Calculated properties

GaAl2P2Sb in I-4m2, P = 1 GPa
functional: PET-MAD-S 1.6 (machine-learned potential)
cell volume per atom: 23 Å³ per atom